Simulation summary

## Sr2CoN2 (I4/mmm)
DFT-r2SCAN results
D_calc: 4.70 g/cm^3
energy relative to competing phases: -11 meV atom⁻¹
cohesion energy: 4.26 eV per atom

## YNi2Ge2 (I4/mmm)
DFT-PBE results
D_calc: 7.17 g/cm^3
energy relative to competing phases: -49 meV atom⁻¹
cohesion energy: 4.93 eV per atom
D(EF): 0.66 per eV per atom